Computed values

We ran r²SCAN on HfTiNi2Cu2Al2 (space group P-4m2) and found that its distance between the nearest copper and aluminum atoms is 2.55 angstrom, its distance between the nearest titanium and copper atoms is 2.55 angstrom, its distance between the nearest nickel and aluminum atoms is 2.56 angstrom, its distance between the nearest titanium and nickel atoms is 2.56 angstrom and its distance between the nearest hafnium and nickel atoms is 2.65 angstrom.
When K2NaSnF8 (space group P2/m) is calculated with r²SCAN, the smallest fluorine–fluorine separation d_min is 1.96 angstrom, the distance between the nearest tin and fluorine atoms is 1.97 angstrom, the distance between the nearest sodium and fluorine atoms is 2.28 angstrom and the distance between the nearest potassium and fluorine atoms is 2.58 angstrom.
When Zr2Mn4Ga3C3 (space group C2/c) is calculated with r²SCAN, the distance between the nearest manganese and carbon atoms is 1.97 angstrom, the distance between the nearest zirconium and carbon atoms is 2.27 angstrom and the smallest gallium–gallium separation d_min is 2.61 angstrom.
When MnSn2SbSe5 (space group Cmc21) is calculated with r2SCAN+rVV10, the distance between the nearest manganese and selenium atoms is 2.46 angstrom, the distance between the nearest antimony and selenium atoms is 2.64 angstrom and the distance between the nearest tin and selenium atoms is 2.77 angstrom.
When NaHAt (space group P-1) is calculated with r2SCAN+rVV10, the smallest hydrogen–hydrogen separation d_min is 0.75 angstrom and the distance between the nearest sodium and astatine atoms is 3.23 angstrom.
When Au2Al2Bi (space group I4/mmm) is calculated with r²SCAN, the distance between the nearest gold and aluminum atoms is 2.57 angstrom and the distance between the nearest gold and bismuth atoms is 3.23 angstrom.
We ran r²SCAN on ordered BaIn0.5Ga1.5 (space group Fmmm) and found that its smallest gallium–gallium separation d_min is 2.53 angstrom, its distance between the nearest indium and gallium atoms is 2.71 angstrom, its distance between the nearest barium and gallium atoms is 3.62 angstrom and its distance between the nearest barium and indium atoms is 3.68 angstrom.
When Y2Ru5InSi2 (space group P4/mbm) is calculated with r²SCAN, the distance between the nearest ruthenium and silicon atoms is 2.36 angstrom, the distance between the nearest ruthenium and indium atoms is 2.80 angstrom and the distance between the nearest yttrium and silicon atoms is 2.85 angstrom.
We ran r²SCAN on ScCuAg (space group P4/mmm) and found that its smallest copper–copper separation d_min is 2.75 angstrom, its distance between the nearest scandium and copper atoms is 2.77 angstrom and its distance between the nearest scandium and silver atoms is 2.78 angstrom.
When C8H5BF3IO4 (space group P-1) is calculated with r2SCAN+rVV10, the distance between the nearest hydrogen and oxygen atoms is 0.97 angstrom, the distance between the nearest carbon and hydrogen atoms is 1.08 angstrom, the distance between the nearest carbon and oxygen atoms is 1.22 angstrom, the distance between the nearest carbon and fluorine atoms is 1.33 angstrom, the distance between the nearest boron and oxygen atoms is 1.35 angstrom and the smallest carbon–carbon separation d_min is 1.38 angstrom.
We ran r²SCAN on Zr8Ta (space group I4/mmm) and found that its smallest zirconium–zirconium separation d_min is 3.09 angstrom and its distance between the nearest zirconium and tantalum atoms is 3.13 angstrom.
When Sc3Nb3Ru10B4 (space group Amm2) is calculated with r²SCAN, the distance between the nearest ruthenium and boron atoms is 2.19 angstrom, the distance between the nearest niobium and ruthenium atoms is 2.62 angstrom and the distance between the nearest scandium and boron atoms is 2.70 angstrom.
When Ba2ScNbS6 (space group R-3m) is calculated with r²SCAN, the distance between the nearest niobium and sulfur atoms is 2.42 angstrom, the distance between the nearest scandium and sulfur atoms is 2.48 angstrom and the distance between the nearest barium and sulfur atoms is 3.47 angstrom.
We ran r²SCAN on Sr3Ni2Cu2As4 (space group P-3m1) and found that its distance between the nearest nickel and arsenic atoms is 2.26 angstrom, its distance between the nearest copper and arsenic atoms is 2.38 angstrom and its distance between the nearest strontium and arsenic atoms is 3.12 angstrom.
When Mn4GaSe8 (space group F-43m) is calculated with r²SCAN, the distance between the nearest gallium and selenium atoms is 2.43 angstrom and the distance between the nearest manganese and selenium atoms is 2.50 angstrom.
When CuAuZn2 (space group I4/mmm) is calculated with r²SCAN, the distance between the nearest gold and zinc atoms is 2.68 angstrom and the distance between the nearest copper and zinc atoms is 2.68 angstrom.
We ran r²SCAN on Tl2U3O8(TeO3)2 (space group P-1) and found that its distance between the nearest uranium and oxygen atoms is 1.81 angstrom, its distance between the nearest tellurium and oxygen atoms is 1.87 angstrom and its distance between the nearest thallium and oxygen atoms is 2.86 angstrom.
When Na3LiMn2O6 (space group C2/m) is calculated with r2SCAN+U, the distance between the nearest manganese and oxygen atoms is 1.92 angstrom, the distance between the nearest lithium and oxygen atoms is 2.09 angstrom and the distance between the nearest sodium and oxygen atoms is 2.24 angstrom.
We ran r²SCAN on Ba2Au3Al (space group Pmm2) and found that its distance between the nearest gold and aluminum atoms is 2.57 angstrom, its smallest gold–gold separation d_min is 2.87 angstrom and its distance between the nearest barium and gold atoms is 3.38 angstrom.
We ran r2SCAN+rVV10 on Cs2PuSe2Cl2 (space group I4/mmm) and found that its distance between the nearest plutonium and chlorine atoms is 2.72 angstrom, its distance between the nearest plutonium and selenium atoms is 2.75 angstrom and its distance between the nearest cesium and chlorine atoms is 3.45 angstrom.
We ran r²SCAN on Y15C19 (space group P4/mnc) and found that its smallest carbon–carbon separation d_min is 1.34 angstrom and its distance between the nearest yttrium and carbon atoms is 2.32 angstrom.
We ran r2SCAN+rVV10 on BaIrAs (space group P213) and found that its distance between the nearest iridium and arsenic atoms is 2.39 angstrom and its distance between the nearest barium and iridium atoms is 3.16 angstrom.
We ran r2SCAN+rVV10 on C15H17Cl2NO2 (space group P-1) and found that its distance between the nearest carbon and hydrogen atoms is 1.08 angstrom, its distance between the nearest carbon and oxygen atoms is 1.21 angstrom, its smallest carbon–carbon separation d_min is 1.38 angstrom, its distance between the nearest carbon and nitrogen atoms is 1.46 angstrom and its distance between the nearest carbon and chlorine atoms is 1.73 angstrom.
When Tl2Np2PuS6 (space group C2/m) is calculated with r2SCAN+rVV10, the distance between the nearest plutonium and sulfur atoms is 2.74 angstrom, the distance between the nearest neptunium and sulfur atoms is 2.76 angstrom and the distance between the nearest thallium and sulfur atoms is 3.23 angstrom.